Simulation summary

formula & space group & case & method & remark & workfunction [eV] \\
\hline
Sc5Ir4Pd & P4/mmm & (110) slab, 8.9 Å thin film & optB86b-vdW & - & 4.23 \\
CoNi5 & P2/m & (001) slab, 18.0 Å thin film & GGA-PBEsol & - & 5.15 \\
HfZr2Zn3 & P4/mmm & (101) slab, 12.4 Å thin film & r2SCAN+rVV10 & - & 3.98 \\
BaSr2In3 & - & (101) thin film, ~8 Å slab cut parallel to the {310} planes of the cubic parent structure & TASK & doubtful & 2.46 \\
Ti4NbGe3 & I4/mcm & (101) slab, 4.5 Å thin film & GGA-PBEsol & - & 3.96 \\
Zr3Ti2Zn & P4/mmm & (110) surface, 6.4 Å film & EV93 & - & 3.46 \\
Nb5Te4 & I4/m & (101) slab, 10.3 Å thin film & GGA-PBEsol & - & 3.99 \\
Fe6Co & - & (11-20) thin film, thickness ≈ 10 Å, indexed as {321} in the underlying cubic cell, Mn substituted for the outermost Fe & HSE & - & 4.16 \\
Nb5Se4 & I4/m & (110) slab, 20.9 Å thin film & GGA-PBEsol & - & 3.70 \\
CaLaNi4Ge2 & P-6m2 & (11-20) slab, 4.1 Å thin film & GGA-PBEsol & - & 3.73 \\
BaCa2Mg2In2 & R-3m & (11-20) slab, 5.1 Å thin film & HSE & - & 3.09 \\
Ca3Mg2In3 & Immm & (010) slab, 12.3 Å thin film & r²SCAN & - & 3.32 \\
TiRhCu & I4mm & (110) surface, 4.4 Å film & HSE03 & - & 4.40 \\
TiW2 & I4/mmm & (101) slab, 11.9 Å thin film & GGA-PBEsol & - & 4.12 \\
Pt5Al & C2/m & (100) surface, 22.9 Å film & HSE & - & 5.38 \\
VRhNiZn & P4mm & (110) slab, 5.7 Å thin film & GGA-PBEsol & - & 4.76 \\